Computed values

With GGA-PBEsol, we obtain for Al2Ir2Mg (space group No. 59) a Debye temperature (elastic) of 320.7 K.
Calculations on SnAg2Ni5 (space group No. 139) (in the unit cell of Ni5Cu2Sn) with HSE yield an average DOS within approximately ±0.2 eV of the Fermi level of 0.281 states/eV per atom.
Calculations on Sc4HgAs4Se (space group No. 160) with SCAN (remark: doubtful: it includes the strain energy of another functional's geometry) yield a heat of formation of -0.90 eV per atom.
Calculations on Nb2CrHfC4 (space group No. 12) (AFM stacking of FM (110) layers) with MS-PBEl yield a total magnetic moment per atom of 0.00 μB per atom.
Calculations on C9H6FeO8 (space group No. 2) (pressure: 1.5 GPa) with r2SCAN+D3(BJ) yield a calculated band gap of 2.60 eV.
Calculations on SnIn2C (space group No. 194) with HISS yield a mean atomic volume of 19.4 A^3/atom.
With HSE06+D3, we obtain for C10H4F2O2Te (space group No. 62) a ρ of 2.247 g/cc, a mean distance to the closest neighbouring atom of 1.274 Å, a b lattice parameter of 11.27 Å and an average nearest-neighbor distance at the 2-coordinate Te site of 2.041 Å.
Calculations on TiAg2S3 (space group No. 9) with PET-OMat-S (machine-learned potential) yield a bulk modulus B0 of 52 GPa.
Calculations on carbon tet (space group No. 15) with rVV10 yield a calculated Eg^dir of 4.033 eV.
Calculations on Nb2CoSb (space group P21/m) with optPBE-vdW yield a mean atomic volume of 17.9 A^3/atom.
Calculations on Cu2SiSe3 (space group No. 9) (+2.25% biaxial (010) strain at constant perpendicular cell length) with GGA-PBEsol yield a strain energy Es of 10.02 meV per atom and an average of the two in-plane principal stresses (tension taken as positive) of 3.404 GPa.
With rev-vdW-DF2, we obtain for LaH2Br (space group No. 166) (+1.5% [11-20]/[0001] shear strain) a hole effective mass mh* harmonically averaged over directions of 0.605 m₀, a strain energy Es of 0.126 meV per atom and a σ_shear of 0.146 GPa.
Calculations on Lu2SSe2 (space group No. 71) with SCAN yield a CBM effective mass of 0.38 m₀.
With GGA-PBEsol, we obtain for RuBeSi (space group No. 107) a calculated band gap of 0.00 eV.
With r²SCAN, we obtain for bismuth antimonate (space group No. 65) a hole effective mass mh* harmonically averaged over directions of 0.698 m₀ and a median optical excitation energy of 6.524 eV.
With r²SCAN, we obtain for Cr2B3 (space group No. 63) (+1% [010] uniaxial strain) a calculated band gap of 0.00 eV.